Computed values

compound, case, method, remark, result
melt-quenched amorphous Al18.18O63.64Zr18.18, chromium incorporated on the aluminum site, HSE06, this method missed its lab check; a learned potential made the glass; only 3 of 6 sites gave a value; often inside a band, standard deviation over sites of the vertical level above valence band (charge +1 to +2) 0.13 eV
amorphous La2O3, C on La's site, HSE06, this method missed its lab check; a learned potential made the glass; only 2 of 6 sites gave a value, standard deviation over sites of the vertical level above valence band (charge 0 to -1) 0.69 eV
melt-quenched amorphous La18.18O63.64Si18.18, silver interstitial defect, HSE06, this method missed its lab check; a learned potential made the glass; only 3 of 6 sites gave a value; often inside a band, standard deviation over sites of the vertical level above valence band (charge +2 to +3) 0.21 eV
melt-quenched amorphous Si0.4286N0.5714, selenium incorporated on the silicon site, HSE06, this method missed its lab check in oxides; a learned potential made the glass; only 3 of 6 sites gave a value, standard deviation over sites of the vertical level above valence band (charge +2 to +1) 0.83 eV
melt-quenched amorphous O71.43Ta28.57, nickel incorporated on the tantalum site, HSE06, this method missed its lab check; a learned potential made the glass; only 3 of 6 sites gave a value, standard deviation over sites of the vertical level above valence band (charge -4 to -3) 0.68 eV
melt-quenched amorphous N40O20Si40, fluorine incorporated on the nitrogen site, HSE06, this method missed its lab check in oxides; a learned potential made the glass; only 2 of 6 sites gave a value, standard deviation over sites of the vertical level above valence band (charge -1 to 0) 0.21 eV